Formula & System & Theory & Remark & Result \\
\hline
interstitial H at the coincidence interface of B20 CoSi(001) with TiN(001) & most stable interstitial site, one solute atom per 0.77 nm², matched at 4:9 surface cells, rotated by 0°, TiN strained by -2.4% and -2.4% & r2SCAN & not checked against measurements; an idealized interface, with no sites tried inside the TiN; the host has moments that may be an artifact; the interface was relaxed in a higher electronic state & segregation energy from the CoSi lattice interior, interstitial reference site (negative = stable segregation) -0.74 eV \\
interstitial N at the coincidence interface of B20 CoSi(001) with Ta-terminated WC-type TaN(0001) & one solute atom per 1.54 nm², matched at 8:21 surface cells, rotated by 0°, TaN strained by -0.5% and -1.5% & RPBE & not checked against measurements; an idealized interface, with no sites tried inside the TaN; the interface was relaxed in a higher electronic state & ground-state-site segregation energy from an interstitial site in bulk CoSi (negative if energetically favourable) -3.59 eV \\
interstitial H at the coincidence interface of B20 CoSi(001) with two sheets of graphene & one solute atom per 0.77 nm², matched at 4:15 surface cells, rotated by 15°, graphene strained by 0.8% and -3% & rev-vdW-DF2 & not checked against measurements; an idealized interface, with no sites tried inside the graphene; the interface was relaxed in a higher electronic state & ground-state-site segregation energy from an interstitial site in bulk CoSi (negative if energetically favourable) -0.87 eV \\
interstitial N at the coincidence interface of B20 CoSi(001) with bcc Ta(110) & one solute atom per 1.15 nm², matched at 6:15 surface cells, rotated by 1°, Ta strained by 2.7% and -3.2% & r2SCAN & not checked against measurements; an idealized interface, with no sites tried inside the Ta; the host has moments that may be an artifact; the interface was relaxed in a higher electronic state & ground-state-site segregation energy from an interstitial site in bulk CoSi (negative if energetically favourable) -5.22 eV \\